Computed values

crystal	symmetry	system	functional	result
Fe3NNi	#221	-	rSCAN	density of states within about 0.2 eV of the Fermi level 0.702 states/eV per atom; spin polarisation near the Fermi level -71.82 %; largest spin moment on one atom 2.681 μB
Ga2Ni3Sn2	#8	uniaxially strained by -1% along [100]	r2SCAN+rVV10	density of states within about 0.2 eV of the Fermi level 0.457 states/eV per atom